| Compound | Symmetry | Functional | Remark | Result |
|---|---|---|---|---|
| Ti5Si3C | P63/mcm | r²SCAN | metallic, and in good metals electrons carry most of the heat | electronic thermal conductivity κe at 300 K estimated using the Wiedemann-Franz law 12 W/m·K; Pugh ratio (K/G) 1.35; longitudinal elastic wave velocity (vl) 8.43 km s⁻¹; shear sound velocity 5.14 km s⁻¹; Debye-averaged speed of sound 5.68 km s⁻¹; Debye temperature 705 K; lower limit of lattice thermal conductivity 1.8 W/m·K |
| Nb2IrPd | P4/mmm | r²SCAN | metallic, and in good metals electrons carry most of the heat | electronic contribution to the thermal conductivity (WF law, PBEsol, 300 K) 41 W/m·K; Pugh ratio (K/G) 2.42; longitudinal elastic wave velocity (vl) 5.35 km s⁻¹; shear sound velocity 2.76 km s⁻¹; Debye-averaged speed of sound 3.09 km s⁻¹; Debye temperature 365 K; lower limit of lattice thermal conductivity 0.95 W/m·K |
| TaNiRh2 | P4/mmm | r²SCAN | metallic, and in good metals electrons carry most of the heat | electronic thermal conductivity κe at 300 K estimated using the Wiedemann-Franz law 36 W/m·K; Pugh ratio (K/G) 1.94; longitudinal elastic wave velocity (vl) 5.77 km s⁻¹; shear sound velocity 3.19 km s⁻¹; Debye-averaged speed of sound 3.55 km s⁻¹; Debye temperature 442 K; lower limit of lattice thermal conductivity 1.2 W/m·K |
| MgRuCuSn | F-43m | r²SCAN | metallic, and in good metals electrons carry most of the heat | electronic thermal conductivity κe at 300 K estimated using the Wiedemann-Franz law 46 W/m·K; Pugh ratio (K/G) 3.71; longitudinal elastic wave velocity (vl) 4.72 km s⁻¹; shear sound velocity 2.10 km s⁻¹; Debye-averaged speed of sound 2.37 km s⁻¹; Debye temperature 283 K; lower limit of lattice thermal conductivity 0.80 W/m·K |
| Sc6Ru5Ag | Immm | r²SCAN | metallic, and in good metals electrons carry most of the heat | electronic thermal conductivity κe at 300 K estimated using the Wiedemann-Franz law 87 W/m·K; Pugh ratio (K/G) 2.44; longitudinal elastic wave velocity (vl) 5.44 km s⁻¹; shear sound velocity 2.80 km s⁻¹; Debye-averaged speed of sound 3.14 km s⁻¹; Debye temperature 365 K; lower limit of lattice thermal conductivity 0.94 W/m·K |
| Pd2In3 | P-3m1 | r²SCAN | metallic, and in good metals electrons carry most of the heat | electronic thermal conductivity κe at 300 K estimated using the Wiedemann-Franz law 84 W/m·K; Pugh ratio (K/G) 2.42; longitudinal elastic wave velocity (vl) 4.21 km s⁻¹; shear sound velocity 2.17 km s⁻¹; Debye-averaged speed of sound 2.43 km s⁻¹; Debye temperature 267 K; lower limit of lattice thermal conductivity 0.65 W/m·K |
| BaCaAu2 | P4/mmm | r²SCAN | metallic, and in good metals electrons carry most of the heat | electronic thermal conductivity κe at 300 K estimated using the Wiedemann-Franz law 32 W/m·K; Pugh ratio (K/G) 2.46; longitudinal elastic wave velocity (vl) 2.81 km s⁻¹; shear sound velocity 1.44 km s⁻¹; Debye-averaged speed of sound 1.62 km s⁻¹; Debye temperature 160 K; lower limit of lattice thermal conductivity 0.35 W/m·K |
| WRh3 | P63/mmc | r²SCAN | metallic, and in good metals electrons carry most of the heat | electronic thermal conductivity κe at 300 K estimated using the Wiedemann-Franz law 34 W/m·K; Pugh ratio (K/G) 2.12; longitudinal elastic wave velocity (vl) 5.92 km s⁻¹; shear sound velocity 3.18 km s⁻¹; Debye-averaged speed of sound 3.56 km s⁻¹; Debye temperature 439 K; lower limit of lattice thermal conductivity 1.2 W/m·K |